Computed values

| Crystal | Space group | Functional | Result |
|---|---|---|---|
| ZrSc2Pt3Cd3 | Amm2 | r²SCAN | electronic density of states near the Fermi level (within about 0.2 eV) 0.747 states/eV per atom |
| Zr3Rh2PdAl3 intermetallic | P-62m, hexagonal | GGA-PBEsol | ΔE_f -0.8 eV atom⁻¹ |